DFT results

tetragonal HfO$_2$ (P42/nmc) (in-plane lattice fixed to the polar phase's (001) plane at -3% biaxial strain, most stable orientation of this phase) was studied in r2SCAN+rVV10, where its effective coordination of Hf atoms equals 6.5, its mean bond length of hafnium atoms equals 2.121 Å, its effective coordination of O atoms equals 3.3 and its mean bond length of oxygen atoms equals 2.121 Å.